Calculated properties

PBEsol on HSE06 geometries run on A-type La2O3, Si_La–O_i pair, charge 0, spin 1/2, about C1 symmetry (remark: this charge is never the stable one) finished: sum of La atomic spin populations = 0.01 electrons, sum of O atomic spin populations = 0.99 electrons, sum of Si atomic spin populations = 0.00 electrons